Al at the Σ3 (111)[1-10] symmetric tilt grain boundary in fcc Ir (substituting for Ir on the boundary plane, one solute atom per 0.77 nm²) was studied in DFT-r2SCAN (remark: this method missed its lab check), where its solute segregation energy, referenced to a substitutional site in bulk Ir (negative values favour segregation) equals -0.15 eV.